First-principles data

Zr6ZnSb2(10-10) [P-62m], 19.8 Å film by LDA -> electronic density of states near the Fermi level (within about 0.2 eV) 0.863 states/eV per atom
Cu2Sb3 [R-3c], (10-11) surface, 14.0 Å film by PBEsol -> electronic density of states near the Fermi level (within about 0.2 eV) 0.432 states/eV per atom
Mg2ScCu [I4/mmm], (100) surface, 4.5 Å film by HSE06 -> electronic density of states near the Fermi level (within about 0.2 eV) 0.596 states/eV per atom
Hf2PSe2 [R-3m], two-dimensional structure, 3 layers by HSE06+D3(BJ) -> electronic density of states near the Fermi level (within about 0.2 eV) 0.244 states/eV per atom
Ta4Au, (001)-oriented slab, about 11 Å thick ({110} on the underlying cubic axes), with V for the outermost Ta by r2SCAN -> electronic density of states near the Fermi level (within about 0.2 eV) 1.356 states/eV per atom
La2CuSi2 [C2/m], (010) surface, 4.2 Å film by PBEsol (remark: doubtful) -> electronic density of states near the Fermi level (within about 0.2 eV) 0.725 states/eV per atom
WRuNi2 [I-4m2] by GAM -> electronic density of states near the Fermi level (within about 0.2 eV) 0.915 states/eV per atom, average Fermi velocity 2.647 10⁵ m/s
Ca2Pt2Pd2P3 [I-4m2] by HSE06 -> electronic density of states near the Fermi level (within about 0.2 eV) 0.246 states/eV per atom
TaMoSi(100) [Pnma], 6.8 Å film by PBEsol -> electronic density of states near the Fermi level (within about 0.2 eV) 0.688 states/eV per atom
Nb3Si2 [P4/mbm] by LDA -> electronic density of states near the Fermi level (within about 0.2 eV) 0.673 states/eV per atom
Mo2Pd3, (001) film, about 10 Å thick ({100} on the underlying cubic axes) by r2SCAN -> electronic density of states near the Fermi level (within about 0.2 eV) 0.814 states/eV per atom
ScIrGa2 [Cmcm] by rMS-RPBEl -> electronic density of states near the Fermi level (within about 0.2 eV) 0.574 states/eV per atom
VNi2Al [P4/mmm], (110) surface, 7.5 Å film by HSE06 (remark: doubtful: the cells may be in different spin or electronic states, so their differences needn't come from the stated change) -> electronic density of states near the Fermi level (within about 0.2 eV) 0.444 states/eV per atom
Fe2Co, (001)-oriented slab, about 12 Å thick ({110} on the underlying cubic axes), with Ru for the outermost Fe by PBEsol -> electronic density of states near the Fermi level (within about 0.2 eV) 1.441 states/eV per atom, spin polarisation near the Fermi level -27.21 %, maximum site-projected spin moment 2.403 μ_B
La4Te3S [R-3m] by r2SCAN+rVV10 -> electronic density of states near the Fermi level (within about 0.2 eV) 0.591 states/eV per atom
Sc2ZrIn, (100)-oriented slab, about 13 Å thick ({110} on the underlying tetragonal axes) by LDA -> electronic density of states near the Fermi level (within about 0.2 eV) 1.504 states/eV per atom
BaLa4(101) [I4/mmm], 3.7 Å film by TASK -> electronic density of states near the Fermi level (within about 0.2 eV) 1.319 states/eV per atom
BaSrPt2Ga2(11-20) [P-3m1], 10.9 Å film by PBEsol -> electronic density of states near the Fermi level (within about 0.2 eV) 0.544 states/eV per atom
Ti2Ir [I4/mmm] by PBEsol -> electronic density of states near the Fermi level (within about 0.2 eV) 0.413 states/eV per atom, average Fermi velocity 4.657 10⁵ m/s, G_VRH 104.6 GPa, aggregate Young's modulus Y (VRH) 266.6 GPa, stiffness matrix element C11 324.0 GPa, stiffness matrix element C12 134.8 GPa
W3Al8, (100) film, about 13 Å thick ({320} on the underlying tetragonal axes), with Co for the outermost Al by r2SCAN (remark: doubtful: the cell isn't fully relaxed) -> electronic density of states near the Fermi level (within about 0.2 eV) 0.247 states/eV per atom, spin polarisation near the Fermi level -2.82 %, maximum site-projected spin moment 1.774 μ_B
LaIr(10-10) [P6_3/mmc], 15.4 Å film by PBEsol -> electronic density of states near the Fermi level (within about 0.2 eV) 0.485 states/eV per atom
YIr2O6(11-20) [P-31m], 10.4 Å film by MS-B86bl (remark: not the ground state) -> electronic density of states near the Fermi level (within about 0.2 eV) 0.349 states/eV per atom, spin polarisation near the Fermi level -8.48 %
BaCuBi [I41md] by PBEsol -> electronic density of states near the Fermi level (within about 0.2 eV) 0.124 states/eV per atom, G_VRH 25.52 GPa, aggregate Young's modulus Y (VRH) 64.38 GPa, stiffness matrix element C11 78.98 GPa, stiffness matrix element C12 21.70 GPa, stiffness matrix element C13 27.52 GPa
SrPtIn, (001)-oriented slab, about 14 Å thick (on the ordered crystal's own axes), with Ni for the outermost Pt by PBEsol -> electronic density of states near the Fermi level (within about 0.2 eV) 0.531 states/eV per atom
W3Mo2Ge2Si8(110) [C2/m], 7.8 Å film by r2SCAN -> electronic density of states near the Fermi level (within about 0.2 eV) 0.415 states/eV per atom
Ta4NbGe3(010) [I4/mcm], 10.1 Å film by PBEsol -> electronic density of states near the Fermi level (within about 0.2 eV) 0.775 states/eV per atom
FePt5 [P-62m] by r2SCAN+rVV10 -> electronic density of states near the Fermi level (within about 0.2 eV) 0.727 states/eV per atom, spin polarisation near the Fermi level -27.05 %, maximum site-projected spin moment 3.542 μ_B
CaLa, (110)-oriented slab, about 10 Å thick ({100} on the underlying cubic axes), with Sr for the outermost Ca by r2SCAN -> electronic density of states near the Fermi level (within about 0.2 eV) 1.455 states/eV per atom
HfZrTaSe6 [R3], two-dimensional structure, 1 layer by LDA -> electronic density of states near the Fermi level (within about 0.2 eV) 0.434 states/eV per atom
Ti2In(001) [Cmcm], 12.0 Å film by HSE06 -> electronic density of states near the Fermi level (within about 0.2 eV) 0.874 states/eV per atom
LaGa2Al4(100) [Cmmm], 4.2 Å film by HSE06 (remark: doubtful) -> electronic density of states near the Fermi level (within about 0.2 eV) 0.314 states/eV per atom
Pd7BiTe2 [I4/mmm] by PBEsol -> electronic density of states near the Fermi level (within about 0.2 eV) 0.481 states/eV per atom